Calculated properties

With r²SCAN, we obtain for Fe5CoGe6 in P2/m a rigidity modulus of 73 GPa and a Young's modulus (Y) of 183 GPa.
With r²SCAN, we obtain for a (100) slab of Y-Ni-Tl compound Y12Ni6Tl in Im-3 an E_vac − E_F of 3.10 eV.
Calculations on iron ruthenium oxide (FeRu3O8) in Immm with r²SCAN yield a ρ of 6.45 g/cm3, an E_coh of 5.12 eV per atom and a DOS at the Fermi level of 0.204 per eV per atom.
Calculations on Y5Mo2O12 in C2/m with r²SCAN yield a ρ of 5.50 g/cm3, an E_compound − E_competing phases of -34 meV per atom and an E_coh of 6.82 eV per atom.
Calculations on a CrCaTeO6(0001) slab in P312 with r2SCAN+rVV10 yield a semilocal ionization energy of 4.43 eV and an electron affinity at the semilocal level of 3.59 eV.
Calculations on lutetium telluride (Lu2Te3) in Fddd with r2SCAN+rVV10 (remark: another defect is cheaper) yield a lowest formation energy of an A_B + B_A antisite defect pair of 6.65 eV.
With r²SCAN, we obtain for a (102) slab of copper mercury selenide (CuHgSe2) in I-42d an E_vac − E_F of 5.65 eV.
Calculations on ordered ZnSe0.2S0.8 in I-4m2 with the study of doping limits (r2SCAN, against HSE06's band edges) yield an E_CBM − E_pin for n-type doping of 0.109 eV and a p-type dopability limit above the valence band edge of -0.33 eV.
With r²SCAN, we obtain for the Ti-Cu compound Ti3Cu4 in I4/mmm (remark: the magnetic order is undecided) a magnetization M of 0.07 Bohr magnetons per atom.
Calculations on BaAg2O2 in I41/amd with an optimally tuned hybrid with spin-orbit coupling yield a calculated energy gap of 3.18 eV.
Calculations on spinel Cu2GeO4 in I41/amd with HSE06 yield a ΔH_f of -1.14 eV per atom.
With r2SCAN+rVV10, we obtain for a (10-1) slab of europium zinc arsenide (Eu2Zn2As3) in C2/m an E_vac − E_F of 3.97 eV.
With r²SCAN, we obtain for Sr2Hf7O16 in R-3 a r2SCAN high-frequency relative permittivity of 4.23.
With DD-r2SCANH with spin-orbit coupling, we obtain for magnesium indium tin nitride (MgIn2SnN4) in I-42m a calculated energy gap of 1.48 eV.
Calculations on a one-dimensional long-period superstructure Cu3Pd(100) slab in P4/mmm with r²SCAN yield a surface formation energy of 1.75 J/m².
With r2SCAN+rVV10, we obtain for thallium thorium selenide (Tl2ThSe3) in P21/m a magnetization M of 0.00 Bohr magnetons per atom.